Calculated properties

PET-OMAD-S (machine-learned potential) gives tetragonal Al3As2Sb in I-4m2, tetragonal a K0 of 60 GPa.

GGA-PBEsol predicts that rhombohedral titanium aluminum boride TiAl2B6 in R-3m, rhombohedral has a K0 of 214 GPa.